Computed values

| Formula | Space group | Functional | Remark | Result |
|---|---|---|---|---|
| Sn2CoHf6 | P-62m | r²SCAN | - | 11 component of the elastic stiffness tensor in Voigt notation 215 GPa; 12 component of the elastic stiffness tensor in Voigt notation 84.0 GPa; 13 component of the elastic stiffness tensor in Voigt notation 94.2 GPa; 33 component of the elastic stiffness tensor in Voigt notation 187 GPa; 44 component of the elastic stiffness tensor in Voigt notation 94.6 GPa |
| Ti2MoPt | P4/mmm | r²SCAN | - | principal EFG component Vzz at the Ti site 1.93 ×10²¹ V/m²; electric field gradient asymmetry η at the titanium nucleus 0.36; magnitude of e²qQ/h at the Ti site 11.5 MHz; max. NQR freq. (Ti) 2.44 MHz; principal EFG component Vzz at the Mo site -7.15 ×10²¹ V/m²; electric field gradient asymmetry η at the molybdenum nucleus 0.00 |
| SnThNa2Te4 | P2/m | r2SCAN+rVV10 shifted to the HSE06 gap | - | n(0) 3.01; ε∞ 9.07; refractive index at 589 nm 3.81; Δn(λ → ∞) 0.420; birefringence Δn at 589 nm 1.143; direct absorption edge (α = 1 μm⁻¹) 1.95 eV |
| IrRh3Sr8O16 | I-4 | r²SCAN | - | average partial charge on strontium by Bader partitioning 1.60 e; average partial charge on rhodium by Bader partitioning 1.53 e; average partial charge on iridium by Bader partitioning 1.92 e; average partial charge on oxygen by Bader partitioning -1.21 e |
| GaPtCaSr | Amm2 | r²SCAN | - | number of electrons in occupied 5d states per Pt atom 9.3; Pt 5d-band center vs. EF (occupied states) -3.21 eV; number of electrons in occupied 4s states per Ga atom 1.6; Ga 4s-band center vs. EF (occupied states) -6.29 eV; number of electrons in occupied 4p states per Ga atom 2.9; Ga 4p-band center vs. EF (occupied states) -2.12 eV |
| yttrium monoxide (YO) | Fddd | r²SCAN | - | 11 component of the elastic stiffness tensor in Voigt notation 183 GPa; 12 component of the elastic stiffness tensor in Voigt notation 67.4 GPa; 13 component of the elastic stiffness tensor in Voigt notation 91.4 GPa; 22 component of the elastic stiffness tensor in Voigt notation 89.1 GPa; 23 component of the elastic stiffness tensor in Voigt notation 31.6 GPa; 33 component of the elastic stiffness tensor in Voigt notation 134 GPa |
| BiLa4Sb2 | I-42d | r2SCAN+rVV10 | metallic, and in good metals electrons carry most of the heat | Pugh ratio (K/G) 1.70; vl 3.45 km s⁻¹; transverse elastic wave velocity vt 1.98 km s⁻¹; average sound velocity 2.20 km s⁻¹; TD 204 K; glass limit of κ_lat 0.40 W m⁻¹ K⁻¹ |
| Al3Ga2IrSc3 | P-62m | r²SCAN | - | C_abs/V of a small sphere in water (400–700 nm) 14 μm²/μm³; C_abs/V of a small sphere in water (700–1350 nm) 5.6 μm²/μm³ |